Computed values

We ran HSEsol on MnPd8 (I4/mmm) and found that its net magnetization is 0.82 Bohr magnetons per atom.